Calculated properties

Within r²SCAN, the (311) surface of Ta2O5 [C2/m] (ending in half a plane of O over Ta, half a plane of O and O) is found to have a surface energy σ of 0.82 J m⁻². The (001) surface of O14 Pt1 Si2 Sr8 [C2, No. 5] (SrO-terminated, with O beneath) was studied in r²SCAN, where its surface energy σ equals 1.32 J m⁻². The (10-12) surface of Au1 Si1 Y1 [P6₃/mmc, No. 194] (AuSi-terminated, with 2 Y beneath) was studied in r²SCAN, where its surface energy σ equals 1.22 J m⁻². The (100) surface of ScIn(PO4)2 [I-4m2] (ending in 2 O over ScInP2O4) was studied in r²SCAN, where its surface energy σ equals 0.70 J m⁻². The (31-1) surface of Ca1 N1 [C2/m, No. 12] (Ca-terminated, with CaN₂ beneath) was studied in r²SCAN, where its surface energy σ equals 0.65 J m⁻². The (110) surface of Pt1 Sc2 Zn1 [Fm-3m, No. 225] (Pt1 Sc2 Zn1-terminated, with Pt1 Sc2 Zn1 beneath) was studied in r²SCAN, where its surface energy σ equals 1.32 J m⁻². The (110) surface of Zn2SnGeN4 [Pmn21] (ending in Sn over N) was studied in r²SCAN, where its surface energy σ equals 1.65 J m⁻². The (0001) surface of SrAg2Te2 [P-3m1] (ending in Ag over Te) was studied in r²SCAN+rVV10, where its surface energy σ equals 0.40 J m⁻². The (001) surface of As1 Be1 P1 Sn1 [I2₁2₁2₁, No. 24] (terminated by a half layer of As, with BeSn beneath) was studied in r²SCAN, where its surface energy σ equals 0.92 J m⁻². Within r²SCAN, the (0001) surface of Ca9 N2 Sn3 [P-3m1, No. 164] (Sn-terminated, with 3 Ca beneath) is found to have a surface energy σ of 0.62 J m⁻². Within r²SCAN, the (101) surface of Ti2Sn3 [Cmce] (ending in 2 Sn over Ti) is found to have a surface energy σ of 1.06 J m⁻². Within r²SCAN, the (10-10) surface of Ga2 Mg1 [P6₃/mmc, No. 194] (terminated by a half layer of Mg, with Ga beneath) is found to have a surface energy σ of 0.86 J m⁻². The (001) surface of Ba2LaMoO6 [C2/m] (ending in half a plane of La over O) was studied in r²SCAN+U (remark: The ionisation energy lies outside the usual range, so it may be wrong), where its surface energy σ equals 1.06 J m⁻². The (100) surface of La2 O4 Se1 Si1 [Pbcm, No. 57] (Se-terminated, with La beneath) was studied in r²SCAN, where its surface energy σ equals 0.70 J m⁻². The (001) surface of S4 Sb1 Tl3 [P-1, No. 2] (Tl-terminated, with S beneath) was studied in r²SCAN+rVV10, where its surface energy σ equals 0.29 J m⁻². Within r²SCAN, the (101) surface of Ba3 Ga1 O5 [I4/mcm, No. 140] (terminated by a half layer of O, with Ba beneath) is found to have a surface energy σ of 0.55 J m⁻². Within r²SCAN, the (10-10) surface of Ni2 Sb1 Zr1 [P6₃/mmc, No. 194] (terminated by a half layer of Sb, with Ni₂Zr beneath) is found to have a surface energy σ of 1.75 J m⁻². The (112) surface of Pb1 Se2 [I4/mcm, No. 140] (terminated by a half layer of Pb₂Se₂, with Se beneath) was studied in r²SCAN+rVV10, where its surface energy σ equals 0.47 J m⁻². The (100) surface of Ag1 Al5 Se8 [P-42m, No. 111] (terminated by a half layer of AgAl₂, with 2 Se beneath) was studied in r²SCAN+rVV10, where its surface energy σ equals 0.51 J m⁻². The (111) surface of Sm3 Tl5 [Cmcm, No. 63] (Tl-terminated, with Tl and Sm beneath) was studied in r²SCAN, where its surface energy σ equals 0.79 J m⁻². The (0001) surface of SrMg2Sb2 [P-3m1] (ending in Mg over Sb) was studied in r²SCAN+rVV10, where its surface energy σ equals 0.66 J m⁻². The (10-11) surface of LaCu2 [P6/mmm] (ending in Cu over La) was studied in r²SCAN, where its surface energy σ equals 0.98 J m⁻². Within r²SCAN, the (110) surface of Ca1 O2 S1 Sn1 [P4mm, No. 99] (terminated by a half layer of O, with CaSnS beneath) is found to have a surface energy σ of 1.16 J m⁻². Within r²SCAN, the (101) surface of Li2Ag4P6O18·2H2O [P-1] (ending in H over half a plane of O, Li, AgH, O and O) is found to have a surface energy σ of 0.34 J m⁻². The (101) surface of Ag1 Ba1 [Pnma, No. 62] (Ba-terminated, with Ba and Ag beneath) was studied in r²SCAN, where its surface energy σ equals 0.45 J m⁻². Within r²SCAN+rVV10, the (110) surface of Se1 Sn4 Te3 [Cmmm, No. 65] (terminated by a half layer of TeSe, with 2 Sn beneath) is found to have a surface energy σ of 0.45 J m⁻². The (100) surface of CaPdSi [P21/c] (ending in CaSi over Pd) was studied in r²SCAN, where its surface energy σ equals 0.81 J m⁻². Within r²SCAN, the (10-10) surface of Ba6 Ni1 Pd1 [P-31c, No. 163] (Ba₄Pd-terminated, with Ba₄Ni₂ beneath) is found to have a surface energy σ of 0.37 J m⁻². The (10-13) surface of Ni2 Si3 [P6₃/mmc, No. 194] (Ni-terminated, with NiSi beneath) was studied in r²SCAN, where its surface energy σ equals 1.59 J m⁻². Within r²SCAN, the (100) surface of L12 Pt₃Sn [Pm-3m, No. 221] (terminated by a half layer of PtSn, with 2 Pt beneath) is found to have a surface energy σ of 1.70 J m⁻². The (0001) surface of Ba2 F1 N1 [R-3m, No. 166] (terminated by a half layer of F, with Ba beneath) was studied in r²SCAN, where its surface energy σ equals 0.42 J m⁻². The (01-2) surface of Gd4Zr3O12 [P-1] (ending in 2 O over O) was studied in r²SCAN, where its surface energy σ equals 0.92 J m⁻².